{"compound": "tetragonal TaPt6Sn", "space_group": "P4/mmm", "system": "-1.5% biaxial strain in the (001) plane", "method": "DFT (PBEsol)", "D(E) averaged from about 0.2 eV below to about 0.2 eV above EF [states/eV per atom]": 0.561, "total energy per atom referenced to zero strain [meV per atom]": 8.117, "average of the two in-plane principal stresses (tension taken as positive) [GPa]": -5.554}
{"compound": "Hf5Pt3", "space_group": "P-4m2", "method": "DFT (r2SCAN)", "D(E) averaged from about 0.2 eV below to about 0.2 eV above EF [states/eV per atom]": 0.647}
{"compound": "A15 Cr3Ir", "method": "mBEEF", "D(E) averaged from about 0.2 eV below to about 0.2 eV above EF [states/eV per atom]": 1.366}
{"compound": "tetragonal ordered Ag2Te0.5Se2.5", "space_group": "I4/m", "method": "r2SCAN+D3(BJ)", "D(E) averaged from about 0.2 eV below to about 0.2 eV above EF [states/eV per atom]": 0.502}
{"compound": "tetragonal Mn6GaGe", "space_group": "P4/mmm", "method": "DFT (r2SCAN)", "D(E) averaged from about 0.2 eV below to about 0.2 eV above EF [states/eV per atom]": 0.663, "spin polarization around the Fermi energy [%]": -16.43, "maximum atom-resolved spin moment [μB]": 3.850}
{"compound": "tetragonal Hf2MnIr2NiAl2", "space_group": "P-4m2", "system": "on the lattice of Ti2MnIr2NiAl2", "method": "PBEsol+SOC", "D(E) averaged from about 0.2 eV below to about 0.2 eV above EF [states/eV per atom]": 0.450}
{"compound": "tetragonal Ba2AuAg3Ge4", "space_group": "P-4m2", "system": "on the lattice of Ba2AuAg3Sn4", "method": "AM05", "D(E) averaged from about 0.2 eV below to about 0.2 eV above EF [states/eV per atom]": 0.547}
{"compound": "monoclinic Zn3Pt2Ga4", "space_group": "C2/m", "method": "DFT (r2SCAN)", "D(E) averaged from about 0.2 eV below to about 0.2 eV above EF [states/eV per atom]": 0.288}
{"compound": "Zr3Au2In", "space_group": "P4/mmm", "system": "+2% uniaxial strain along [001], other dimensions held", "method": "DFT (r2SCAN)", "D(E) averaged from about 0.2 eV below to about 0.2 eV above EF [states/eV per atom]": 0.875, "uniaxial stress (+ tensile, − compressive) [GPa]": 3.454}
{"compound": "cubic Nb7Ru", "space_group": "Im-3m", "system": "+3% uniaxial strain along [001]", "method": "vdW-DF2", "D(E) averaged from about 0.2 eV below to about 0.2 eV above EF [states/eV per atom]": 1.035}
{"compound": "MnAu5", "space_group": "Cmmm", "method": "DFT (r2SCAN)", "D(E) averaged from about 0.2 eV below to about 0.2 eV above EF [states/eV per atom]": 0.331, "spin polarization around the Fermi energy [%]": -19.15, "maximum atom-resolved spin moment [μB]": 4.251}
{"compound": "Sc4SbTe3S", "space_group": "Cm", "method": "hybrid DFT (HSE06)", "D(E) averaged from about 0.2 eV below to about 0.2 eV above EF [states/eV per atom]": 0.240}
{"compound": "trigonal In4Bi", "space_group": "P-3m1", "system": "+1.2% shear strain between [0001] and [11-20]", "method": "DFT (r2SCAN)", "D(E) averaged from about 0.2 eV below to about 0.2 eV above EF [states/eV per atom]": 0.405, "total energy per atom referenced to zero strain [meV per atom]": 0.150, "shear component of the stress tensor [GPa]": 0.129}
{"compound": "tetragonal AgCu2Al", "space_group": "P4/mmm", "method": "LAK", "D(E) averaged from about 0.2 eV below to about 0.2 eV above EF [states/eV per atom]": 0.265, "Fermi velocity averaged over the Fermi surface [10⁵ m/s]": 11.36}
{"compound": "φ-AgIn2", "method": "r2SCAN+SOC", "D(E) averaged from about 0.2 eV below to about 0.2 eV above EF [states/eV per atom]": 0.379}
{"compound": "B2 TiRu", "space_group": "Pm-3m", "system": "-1% uniaxial strain along [111]", "method": "SCAN+rVV10", "D(E) averaged from about 0.2 eV below to about 0.2 eV above EF [states/eV per atom]": 0.217, "Fermi velocity averaged over the Fermi surface [10⁵ m/s]": 7.058, "total energy per atom referenced to zero strain [meV per atom]": 1.103, "uniaxial stress (+ tensile, − compressive) [GPa]": -2.572}